Calculated properties

cubic cobalt (132) (space group Fm-3m), unreconstructed (111) vicinal by LDA on rescaled PBEsol geometries (remark: not checked against measurements) => work function 4.80 eV [experiment: Co (fcc, Fm-3m): work function = 5 eV]